DFT results

## oxygen vacancy (V_O) in the vicinity of the β-Ga₂O₃(2̄01)/amorphous SiO₂ interface, site in the amorphous SiO₂ film, 3.1 Å off interface 2, CN = 2 (Si)
r2SCAN results
remark: one site in one model; includes a wider rearrangement of the stack; its rebonding leaves an atom further out short of a bond; not converged with the cell's size; the same calculation in HSE06 missed its lab check
defect transition energy (+2/0) measured upward from the top of the β-Ga₂O₃ valence band: 2.23 eV

## N on O's site with added H near the interface of amorphous Al2O3 on β-Ga2O3(-201), depth 3.3 Å in β-Ga₂O₃ (from interface 1)
HISS results
remark: one site in one model; the same calculation in HSE06 missed its lab check
defect transition energy (+2/0) measured upward from the top of the β-Ga₂O₃ valence band: 1.84 eV